Simulation summary

tetragonal PdRh₃Y₄ (P4/mmm, tetragonal), Pt_Rh (site 3 of 3), 1/12 substitution by HSE06 => substitution energy -0.52 eV